First-principles data

Within r²SCAN, ZnInGaO4 [P2/m] is found to have a ΔH_f of -1.9 eV atom⁻¹.
MgVSi2O6 [C2/c] was studied in r²SCAN, where its ΔH_f equals -2.9 eV atom⁻¹.
KBaScWO6 [P4_2/mmc] was studied in r²SCAN, where its ΔH_f equals -3.0 eV atom⁻¹.
Ag2Au3Sc5O10 (silver gold scandium oxide) [Cmcm] was studied in r²SCAN, where its ΔH_f equals -2.5 eV atom⁻¹.
Within r²SCAN, RbTiO3 (rubidium titanium oxide) [P-1] is found to have a ΔH_f of -2.6 eV atom⁻¹.
Y2Sc2SnSiO [P4/nmm] was studied in r²SCAN, where its ΔH_f equals -1.3 eV atom⁻¹.
Sr4YBi2AlO12 [P-1] was studied in r2SCAN+rVV10, where its ΔH_f equals -2.6 eV atom⁻¹.
La3Ta3N8 (lanthanum tantalum nitride) [P4/mmm] was studied in r²SCAN, where its ΔH_f equals -1.6 eV atom⁻¹.
Within r²SCAN, Nd6Mg23 intermetallic [Fm-3m] is found to have a ΔH_f of -0.1 eV atom⁻¹.
Within r2SCAN+rVV10, CdGa4 intermetallic [I4/m] is found to have a ΔH_f of 0.1 eV atom⁻¹.
Mg16Sb8N23F [P1] was studied in r2SCANh, where its ΔH_f equals -0.6 eV atom⁻¹.
Sc5N7 (scandium nitride) [P4/mmm] was studied in r²SCAN, where its ΔH_f equals -1.7 eV atom⁻¹.